Calculations on intact adsorbed MoO2Cl2 on (001)-oriented monoclinic HfO₂ after surface hydroxylation (7.6 × 10¹⁴ OH/cm² in bridging sites) (0.95 nm⁻² coverage) with r²SCAN on r²SCAN+rVV10 geometries yield a vacuum level (VL) shift due to the adsorbate, referenced to the adsorbate-free surface of 0.58 eV.

Calculations on intact adsorbed AlMe2(OiPr) on bare, unpassivated (101) surface of the anatase polymorph of TiO₂ (0.86 nm⁻² coverage) with r²SCAN on r²SCAN+rVV10 geometries yield a vacuum level (VL) shift due to the adsorbate, referenced to the adsorbate-free surface of -0.35 eV.

With r²SCAN on r²SCAN+rVV10 geometries, we obtain for reacted InMe3 (split into C2H7InO (with OH from the slab, with no bond to the surface) and CH3 (on Si)) on OH-terminated Si(111) (one OH per surface Si atom) (0.87 nm⁻² coverage) (remark: an idealized termination; other products may be lower) a vacuum level (VL) shift due to the adsorbate, referenced to the adsorbate-free surface of -0.46 eV.

Calculations on intact adsorbed Hf(NMe2)4 on β-Si3N4(0001) with 6.0 NH2 and 6.0 NH per nm² (coverage 0.67 per nm²) with r²SCAN on r²SCAN+rVV10 geometries yield a vacuum level (VL) shift due to the adsorbate, referenced to the adsorbate-free surface of -0.05 eV.

Calculations on intact adsorbed 1,2,4-triazole on amorphous SiO₂ with a surface fluorine density of 4.1 nm⁻² (0.69 nm⁻² coverage) with r²SCAN on r²SCAN+rVV10 geometries (remark: one small patch, and a learned potential made the glass; the surface is metastable, as it has a lower form) yield a vacuum level (VL) shift due to the adsorbate, referenced to the adsorbate-free surface of -0.68 eV.

With r²SCAN on r²SCAN+rVV10 geometries, we obtain for the adsorbed product of the step Si-H* + AlMe3 → Si-AlMe2* + CH4 on H-terminated Si₀.₅Ge₀.₅(100)-(2×1) (one H per dimer atom) (0.82 nm⁻² coverage) (remark: one random arrangement of the alloy; the product may have lower forms) a vacuum level (VL) shift due to the adsorbate, referenced to the adsorbate-free surface of -0.23 eV.

With r²SCAN on r²SCAN+rVV10 geometries, we obtain for intact adsorbed octafluorocyclobutane on bare (-111) surface of monoclinic ZrO₂ (0.75 nm⁻² coverage) a vacuum level (VL) shift due to the adsorbate, referenced to the adsorbate-free surface of -0.32 eV.

With r²SCAN on r²SCAN+rVV10 geometries, we obtain for reacted SiH2Cl2 (split into ClH3OSi (with OH from the slab, with no bond to the surface) and Cl (on Al)) on hydroxylated α-Al2O3(0001), with 5.1 terminal OH and 5.1 bridging OH per nm² (coverage 0.73 per nm²) (remark: other products may be lower) a vacuum level (VL) shift due to the adsorbate, referenced to the adsorbate-free surface of 0.18 eV.

With r²SCAN on r²SCAN+rVV10 geometries, we obtain for reacted SiF4 (split into F3Si (on O) and F (on In)) on bare bixbyite In2O3(111) (coverage 0.56 per nm²) (remark: other products may be lower) a vacuum level (VL) shift due to the adsorbate, referenced to the adsorbate-free surface of 0.29 eV.

Calculations on intact adsorbed N2H4 on clean (10-10) surface of AlN (1.08 nm⁻² coverage) with r²SCAN on r²SCAN+rVV10 geometries yield a vacuum level (VL) shift due to the adsorbate, referenced to the adsorbate-free surface of -1.37 eV.